formula, symmetry, case, theory, remark, result
SnZn2Sb2, I4cm, "(100) surface, 12.5 Å film", BLYP, -, calculated band gap 0.00 eV
SnAt₂, #186, "2D sheet, 2L", LDA, -, electron band mass 0.17 m_0
TaVMo₆, #123, "niobium-on-tantalum substitution (Nb_Ta), 1 out of 4", r2SCAN+SOC, -, D(E) averaged from about 0.4 eV below to about 0.4 eV above EF 0.501 states/eV per atom
Nb5Te4, I4/m, "Al substituting for Nb (7-fold site), 10% Al", HSE06, -, D(E) averaged from about 0.4 eV below to about 0.4 eV above EF 0.300 states/eV per atom
YNi₄As₂, #136, "(001)-oriented surface, thickness t = 5.6 Å", r2SCAN, -, surface energy per unit area 1.65 J m⁻²
CaFeO₂Br, #12, -, PBEsol+DMFT, -, largest lasting magnetic moment of any d shell in the paramagnetic regime 4.712 μB; maximum instantaneous local moment of a d shell 4.739 μB
MgTl₂Cl₄, #12, "(001)-oriented surface, thickness t = 15.1 Å", PBEsol, -, E_vac − E_CBM 2.74 eV
Ti₄FeZn, #123, "(110)-oriented surface, thickness t = 4.2 Å", LDA, -, net magnetic moment μ 0.20 Bohr magnetons per atom
TaPt2S2Se4, P3m1, "neutral Se vacancy (site 1 of 4), 36-atom cell, from the pure elements", r2SCAN+D3(BJ), -, E_f 1.94 eV
tetracobalt nitride (Co₄N), #221, "iridium-on-cobalt substitution (Ir_Co) (12-fold site), 1 out of 32", SevenNet-0 (machine-learned potential), -, substitutional energy -0.07 eV
Sr₂SbBr, #166, "(112̄0)-oriented surface, thickness t = 11.9 Å", HSE12, -, E_vac − E_CBM 2.63 eV
CaMgY₂Au₄, #166, -, WC, -, D(E) averaged from about 0.4 eV below to about 0.4 eV above EF 0.560 states/eV per atom
HfPd4Al3, R-3m, "(11-20) surface, 11.0 Å film", vdW-DF2, -, work function 4.66 eV
Rh₂Pt₃, #139, "(110)-oriented surface, thickness t = 7.7 Å", HISS, -, calculated band gap 0.00 eV
TaAl₆, #139, "(101)-oriented surface, thickness t = 8.4 Å", HSE06, -, D(E) averaged from about 0.2 eV below to about 0.2 eV above EF 0.438 states/eV per atom
Ta₂Ge, #140, "(101)-oriented surface, thickness t = 10.0 Å", r2SCAN+D3(BJ), -, surface energy per unit area 2.65 J m⁻²
Ni4Cu3, I4/mmm, -, PBEsol, -, bulk modulus B 201 GPa
Fe₂PtPdNi₂, #123, -, r2SCAN+rVV10, doubtful: it includes the strain energy of another functional's geometry, formation energy from the elements -0.09 eV per atom
TiRh2Al, I4/mmm, "(100) surface, 8.2 Å film", PBEsol, -, D(E) averaged from about 0.2 eV below to about 0.2 eV above EF 0.701 states/eV per atom
Sr₂PdIn₂Sn₄, #139, "neutral antisite indium on the tin sublattice (In_Sn), 36 atoms per supercell", PBEsol, -, D(E) averaged from about 0.4 eV below to about 0.4 eV above EF 0.469 states/eV per atom
dibarium silicide (Ba₂Si), #62, "(001)-oriented surface, thickness t = 19.9 Å", PBEsol, -, E_vac − E_CBM 2.00 eV
AlTiSiN, #186, "(112̄0)-oriented surface, thickness t = 7.1 Å", LDA, "doubtful: the cells may differ in a second way, such as a distortion that only some of them made, so their differences needn't come from the stated change", D(E) averaged from about 0.2 eV below to about 0.2 eV above EF 0.485 states/eV per atom
Fe₂ZrSi₂, #139, "(100)-oriented surface, thickness t = 5.7 Å", optB88-vdW, -, net magnetic moment μ 0.28 Bohr magnetons per atom
Ti₃MoNi₄Si₄, #6, "neutral antisite titanium on the nickel sublattice (Ti_Ni) (site 1 of 4), supercell size: 24 atoms, reference: pure elements", SevenNet-l3i5 (machine-learned potential), -, E_f 1.21 eV